DFT results

r²SCAN+rVV10 gives melt-quenched amorphous Ta18Nb6.9La5.1O70 (remark: a learned potential made the glass) a Cahill-Pohl minimum thermal conductivity at room temperature of 0.73 W/mK, a high-T Cahill-Watson-Pohl minimum thermal conductivity of 0.79 W/mK, a longitudinal acoustic (LA) sound velocity vLA of 4.00 km s⁻¹ and a shear sound velocity of 2.18 km s⁻¹.

r²SCAN+rVV10 gives melt-quenched amorphous Zr22.7Y12.8O64.5 (remark: a learned potential made the glass) a Cahill-Pohl minimum thermal conductivity at room temperature of 1.0 W/mK, a high-T Cahill-Watson-Pohl minimum thermal conductivity of 1.2 W/mK, a longitudinal acoustic (LA) sound velocity vLA of 5.88 km s⁻¹ and a shear sound velocity of 3.03 km s⁻¹.

r²SCAN+rVV10 predicts that melt-quenched amorphous Zr19.3Si7.7Ti6.3O66.7 (remark: a learned potential made the glass) has a Cahill-Pohl minimum thermal conductivity at room temperature of 1.1 W/mK, a high-T Cahill-Watson-Pohl minimum thermal conductivity of 1.3 W/mK, a longitudinal acoustic (LA) sound velocity vLA of 6.04 km s⁻¹ and a shear sound velocity of 3.20 km s⁻¹.

r²SCAN+rVV10 predicts that melt-quenched amorphous GaGeSe (atomic ratio Ga:Ge:Se = 11:31:58) (remark: a learned potential made the glass; its conductivities tend to be high) has a Cahill-Pohl minimum thermal conductivity at room temperature of 0.35 W/mK, a high-T Cahill-Watson-Pohl minimum thermal conductivity of 0.35 W/mK, a longitudinal acoustic (LA) sound velocity vLA of 2.73 km s⁻¹ and a shear sound velocity of 1.52 km s⁻¹.

r²SCAN+rVV10 gives amorphous La50Al40Hf10 oxynitride with 31% N (remark: a learned potential made the glass) a Cahill-Pohl minimum thermal conductivity at room temperature of 0.84 W/mK, a high-T Cahill-Watson-Pohl minimum thermal conductivity of 0.92 W/mK, a longitudinal acoustic (LA) sound velocity vLA of 4.91 km s⁻¹ and a shear sound velocity of 2.55 km s⁻¹.

r²SCAN+rVV10 gives melt-quenched amorphous La–Sc–O–N (40.1 at.% La, 2.1 at.% Sc, 46.8 at.% O and 11 at.% N) (remark: a learned potential made the glass) a Cahill-Pohl minimum thermal conductivity at room temperature of 0.64 W/mK, a high-T Cahill-Watson-Pohl minimum thermal conductivity of 0.69 W/mK, a longitudinal acoustic (LA) sound velocity vLA of 4.25 km s⁻¹ and a shear sound velocity of 2.14 km s⁻¹.

r²SCAN+rVV10 gives melt-quenched amorphous In20.2Sn9.1W5.6O65.2 (remark: a learned potential made the glass) a Cahill-Pohl minimum thermal conductivity at room temperature of 0.83 W/mK, a high-T Cahill-Watson-Pohl minimum thermal conductivity of 0.91 W/mK, a longitudinal acoustic (LA) sound velocity vLA of 4.51 km s⁻¹ and a shear sound velocity of 2.33 km s⁻¹.

r²SCAN+rVV10 predicts that amorphous Ge20Te30S25Se25 (remark: a learned potential made the glass; its conductivities tend to be high) has a Cahill-Pohl minimum thermal conductivity at room temperature of 0.25 W/mK, a high-T Cahill-Watson-Pohl minimum thermal conductivity of 0.26 W/mK, a longitudinal acoustic (LA) sound velocity vLA of 2.22 km s⁻¹ and a shear sound velocity of 1.20 km s⁻¹.

r²SCAN+rVV10 predicts that melt-quenched amorphous Hf21.7Zr11.7O66.7 (remark: a learned potential made the glass) has a Cahill-Pohl minimum thermal conductivity at room temperature of 0.94 W/mK, a high-T Cahill-Watson-Pohl minimum thermal conductivity of 1.1 W/mK, a longitudinal acoustic (LA) sound velocity vLA of 5.00 km s⁻¹ and a shear sound velocity of 2.59 km s⁻¹.

r²SCAN+rVV10 gives amorphous In20Ge14Se50S16 (remark: a learned potential made the glass; its conductivities tend to be high) a Cahill-Pohl minimum thermal conductivity at room temperature of 0.32 W/mK, a high-T Cahill-Watson-Pohl minimum thermal conductivity of 0.33 W/mK, a longitudinal acoustic (LA) sound velocity vLA of 2.63 km s⁻¹ and a shear sound velocity of 1.45 km s⁻¹.

r²SCAN+rVV10 predicts that amorphous Ti63Nb24La13 oxide (remark: a learned potential made the glass) has a Cahill-Pohl minimum thermal conductivity at room temperature of 1.0 W/mK, a high-T Cahill-Watson-Pohl minimum thermal conductivity of 1.2 W/mK, a longitudinal acoustic (LA) sound velocity vLA of 5.70 km s⁻¹ and a shear sound velocity of 3.02 km s⁻¹.

r²SCAN+rVV10 gives melt-quenched amorphous Hf15.1Zr13.7Y5.5O65.8 (remark: a learned potential made the glass) a Cahill-Pohl minimum thermal conductivity at room temperature of 0.99 W/mK, a high-T Cahill-Watson-Pohl minimum thermal conductivity of 1.1 W/mK, a longitudinal acoustic (LA) sound velocity vLA of 5.36 km s⁻¹ and a shear sound velocity of 2.78 km s⁻¹.

r²SCAN+rVV10 predicts that melt-quenched amorphous Si–Ca–O–N (32.5 at.% Si, 3.2 at.% Ca, 56.6 at.% O and 7.7 at.% N) (remark: a learned potential made the glass; the cells have voids) has a Cahill-Pohl minimum thermal conductivity at room temperature of 1.1 W/mK, a high-T Cahill-Watson-Pohl minimum thermal conductivity of 1.3 W/mK, a longitudinal acoustic (LA) sound velocity vLA of 6.24 km s⁻¹ and a shear sound velocity of 3.70 km s⁻¹.

r²SCAN+rVV10 gives melt-quenched amorphous Hf19.5Sc16.6O63.9 (remark: a learned potential made the glass) a Cahill-Pohl minimum thermal conductivity at room temperature of 1.0 W/mK, a high-T Cahill-Watson-Pohl minimum thermal conductivity of 1.2 W/mK, a longitudinal acoustic (LA) sound velocity vLA of 5.49 km s⁻¹ and a shear sound velocity of 2.91 km s⁻¹.

r²SCAN+rVV10 predicts that melt-quenched amorphous As3Te2Se5 (remark: a learned potential made the glass; its conductivities tend to be high) has a Cahill-Pohl minimum thermal conductivity at room temperature of 0.25 W/mK, a high-T Cahill-Watson-Pohl minimum thermal conductivity of 0.25 W/mK, a longitudinal acoustic (LA) sound velocity vLA of 2.13 km s⁻¹ and a shear sound velocity of 1.15 km s⁻¹.

r²SCAN+rVV10 gives amorphous Si72La28 oxide (remark: a learned potential made the glass) a Cahill-Pohl minimum thermal conductivity at room temperature of 0.87 W/mK, a high-T Cahill-Watson-Pohl minimum thermal conductivity of 0.95 W/mK, a longitudinal acoustic (LA) sound velocity vLA of 4.76 km s⁻¹ and a shear sound velocity of 2.71 km s⁻¹.

r²SCAN+rVV10 gives melt-quenched amorphous SnSe (atomic ratio Sn:Se = 13:87) (remark: a learned potential made the glass; its conductivities tend to be high) a Cahill-Pohl minimum thermal conductivity at room temperature of 0.24 W/mK, a high-T Cahill-Watson-Pohl minimum thermal conductivity of 0.24 W/mK, a longitudinal acoustic (LA) sound velocity vLA of 2.06 km s⁻¹ and a shear sound velocity of 1.10 km s⁻¹.

r²SCAN+rVV10 gives amorphous Ge42Se30S28 (remark: a learned potential made the glass; its conductivities tend to be high) a Cahill-Pohl minimum thermal conductivity at room temperature of 0.37 W/mK, a high-T Cahill-Watson-Pohl minimum thermal conductivity of 0.38 W/mK, a longitudinal acoustic (LA) sound velocity vLA of 2.87 km s⁻¹ and a shear sound velocity of 1.60 km s⁻¹.

r²SCAN+rVV10 predicts that amorphous Zr58Al37Ti5 oxide (remark: a learned potential made the glass) has a Cahill-Pohl minimum thermal conductivity at room temperature of 1.2 W/mK, a high-T Cahill-Watson-Pohl minimum thermal conductivity of 1.4 W/mK, a longitudinal acoustic (LA) sound velocity vLA of 6.36 km s⁻¹ and a shear sound velocity of 3.36 km s⁻¹.

r²SCAN+rVV10 gives melt-quenched amorphous SbSe (atomic ratio Sb:Se = 45:55) (remark: a learned potential made the glass; its conductivities tend to be high) a Cahill-Pohl minimum thermal conductivity at room temperature of 0.25 W/mK, a high-T Cahill-Watson-Pohl minimum thermal conductivity of 0.26 W/mK, a longitudinal acoustic (LA) sound velocity vLA of 2.23 km s⁻¹ and a shear sound velocity of 1.17 km s⁻¹.

r²SCAN+rVV10 predicts that melt-quenched amorphous InGeSeS (atomic ratio In:Ge:Se:S = 11:48:16:25) (remark: a learned potential made the glass; its conductivities tend to be high) has a Cahill-Pohl minimum thermal conductivity at room temperature of 0.47 W/mK, a high-T Cahill-Watson-Pohl minimum thermal conductivity of 0.49 W/mK, a longitudinal acoustic (LA) sound velocity vLA of 3.49 km s⁻¹ and a shear sound velocity of 1.94 km s⁻¹.

r²SCAN+rVV10 predicts that melt-quenched amorphous SiCN:H (51 at.% Si, 28 at.% C, 15 at.% N and 6 at.% H, density 2.191 g/cm³) (remark: a learned potential made the glass) has a Cahill-Pohl minimum thermal conductivity at room temperature of 1.3 W/mK, a high-T Cahill-Watson-Pohl minimum thermal conductivity of 1.7 W/mK, a longitudinal acoustic (LA) sound velocity vLA of 8.02 km s⁻¹ and a shear sound velocity of 5.19 km s⁻¹.

r²SCAN+rVV10 predicts that melt-quenched amorphous Al18.4Sr13.5Hf9O59.1 (remark: a learned potential made the glass) has a Cahill-Pohl minimum thermal conductivity at room temperature of 0.90 W/mK, a high-T Cahill-Watson-Pohl minimum thermal conductivity of 1.0 W/mK, a longitudinal acoustic (LA) sound velocity vLA of 5.04 km s⁻¹ and a shear sound velocity of 2.71 km s⁻¹.

r²SCAN+rVV10 gives amorphous Ta16Zr15La5Te64 oxide (remark: a learned potential made the glass) a Cahill-Pohl minimum thermal conductivity at room temperature of 0.64 W/mK, a high-T Cahill-Watson-Pohl minimum thermal conductivity of 0.67 W/mK, a longitudinal acoustic (LA) sound velocity vLA of 3.43 km s⁻¹ and a shear sound velocity of 1.97 km s⁻¹.

r²SCAN+rVV10 predicts that melt-quenched amorphous Al–Si–O–N (40.1 at.% Al, 2.1 at.% Si, 44.5 at.% O and 13.3 at.% N) (remark: a learned potential made the glass) has a Cahill-Pohl minimum thermal conductivity at room temperature of 1.5 W/mK, a high-T Cahill-Watson-Pohl minimum thermal conductivity of 2.0 W/mK, a longitudinal acoustic (LA) sound velocity vLA of 8.34 km s⁻¹ and a shear sound velocity of 4.70 km s⁻¹.

r²SCAN+rVV10 gives amorphous C51H49 at 2.168 g/cm³ (remark: a learned potential made the glass; the glass is under strong stress) a Cahill-Pohl minimum thermal conductivity at room temperature of 2.1 W/mK, a high-T Cahill-Watson-Pohl minimum thermal conductivity of 4.7 W/mK, a longitudinal acoustic (LA) sound velocity vLA of 12.1 km s⁻¹ and a shear sound velocity of 6.45 km s⁻¹.

r²SCAN+rVV10 predicts that melt-quenched amorphous Ti21.7Hf11.7O66.7 (remark: a learned potential made the glass) has a Cahill-Pohl minimum thermal conductivity at room temperature of 1.1 W/mK, a high-T Cahill-Watson-Pohl minimum thermal conductivity of 1.2 W/mK, a longitudinal acoustic (LA) sound velocity vLA of 5.53 km s⁻¹ and a shear sound velocity of 2.85 km s⁻¹.

r²SCAN+rVV10 gives melt-quenched amorphous SnGeTe (atomic ratio Sn:Ge:Te = 12:50:38) (remark: a learned potential made the glass; its conductivities tend to be high) a Cahill-Pohl minimum thermal conductivity at room temperature of 0.36 W/mK, a high-T Cahill-Watson-Pohl minimum thermal conductivity of 0.36 W/mK, a longitudinal acoustic (LA) sound velocity vLA of 2.94 km s⁻¹ and a shear sound velocity of 1.64 km s⁻¹.

r²SCAN+rVV10 gives melt-quenched amorphous Ta20.6Al11.1O68.3 (remark: a learned potential made the glass) a Cahill-Pohl minimum thermal conductivity at room temperature of 0.85 W/mK, a high-T Cahill-Watson-Pohl minimum thermal conductivity of 0.92 W/mK, a longitudinal acoustic (LA) sound velocity vLA of 4.38 km s⁻¹ and a shear sound velocity of 2.43 km s⁻¹.

r²SCAN+rVV10 predicts that melt-quenched amorphous GeTeSe (atomic ratio Ge:Te:Se = 31:48:21) (remark: a learned potential made the glass; its conductivities tend to be high) has a Cahill-Pohl minimum thermal conductivity at room temperature of 0.25 W/mK, a high-T Cahill-Watson-Pohl minimum thermal conductivity of 0.25 W/mK, a longitudinal acoustic (LA) sound velocity vLA of 2.22 km s⁻¹ and a shear sound velocity of 1.22 km s⁻¹.

r²SCAN+rVV10 predicts that melt-quenched amorphous Si–Al–O–N (22.6 at.% Si, 16.3 at.% Al, 44 at.% O and 17.1 at.% N) (remark: a learned potential made the glass) has a Cahill-Pohl minimum thermal conductivity at room temperature of 1.4 W/mK, a high-T Cahill-Watson-Pohl minimum thermal conductivity of 1.8 W/mK, a longitudinal acoustic (LA) sound velocity vLA of 7.79 km s⁻¹ and a shear sound velocity of 4.43 km s⁻¹.

r²SCAN+rVV10 gives an amorphous solid of 5.0% H, 53.5% N, 41.5% Si by atoms, at 2.8 g/cm³ (remark: a learned potential made the glass) a Cahill-Pohl minimum thermal conductivity at room temperature of 1.6 W/mK, a high-T Cahill-Watson-Pohl minimum thermal conductivity of 2.4 W/mK, a longitudinal acoustic (LA) sound velocity vLA of 9.94 km s⁻¹ and a shear sound velocity of 5.91 km s⁻¹.